First-principles data

## amorphous oxide of Ga and Zn in the atomic ratio 1:1, O atom (bonded to 2 Ga and 1 Zn; to 1 Ga and 2 Zn without the defect; 2.34 Å from the defect) at an O vacancy (charge +2; the missing O was bonded to 2 Ga and 1 Zn; nearest metals Ga at 1.9 Å, Zn at 2.0 Å, Ga at 2.7 Å, Ga at 3.3 Å and Zn at 3.4 Å)
DFT (r2SCAN) results
remark: not checked against measurements; a learned potential made the glass; without the cell's charged background, about 0.2 eV higher per unit of positive charge; with the core hole its sign may differ
ΔEB(O 1s, initial state) with respect to the pristine-film O average: 0.31 eV
initial-state O 1s core-level binding energy shift relative to the same atom in the defect-free structure: 0.71 eV

## amorphous oxide of In and Zn in the atomic ratio 1:1, O atom (bonded to 2 In and 2 Zn; 3.41 Å from the defect) at an O vacancy holding one H (charge -1; as H on metal; the missing O was bonded to 1 In and 2 Zn; nearest metals Zn at 1.7 Å, Zn at 1.9 Å, In at 2.1 Å, Zn at 3.3 Å and Zn at 3.5 Å)
DFT (r2SCAN) results
remark: not checked against measurements; a learned potential made the glass; it may ionize in a larger cell; metals trap two of the electrons, and in HSE06 such forms are almost never as stable as charge +1; without the cell's charged background, about 0.2 eV higher per unit of positive charge; with the core hole its sign may differ
ΔEB(O 1s, initial state) with respect to the pristine-film O average: 0.07 eV
initial-state O 1s core-level binding energy shift relative to the same atom in the defect-free structure: -0.06 eV

## antipolar o-Hf0.5Zr0.5O2 (100) film (Pbca, freestanding, 6 cation layers thick), indices in the a, b, c = 10.0, 5.2, 5.1 Å setting, Hf/Zr alternating plane by plane, after adsorption of 1 NH3 per side per 27 Å² cell
one-shot HSE06 on r2SCAN+rVV10 orbitals and geometries results
remark: this method missed its lab check; sensitive to the arrangement of H; the k-mesh can miss a band edge
ionisation energy I from bulk Ev (mean of top and bottom faces): 6.54 eV

## Si-H bond cleavage in Si(CH3)3-H, a cluster model of H-rich SiC or SiCO, by aqueous HF2⁻, adduct-free direct pathway, 1 M etchant, 3 added explicit waters
ωB97M-V/SMD//B3LYP-D4 results
remark: this method missed its lab check
Gibbs free energy of association of the separated reactants into the reactant complex at 25 °C: 25.7 kJ/mol
transition-state Gibbs energy with respect to the separated reactants at 25 °C (Si-F bond forming, Si-H bond breaking, hydrogen transfer): 96.2 kJ/mol
Gibbs energy ΔG of the post-reactive complex relative to the reactants at infinite separation (25 °C): -58.1 kJ/mol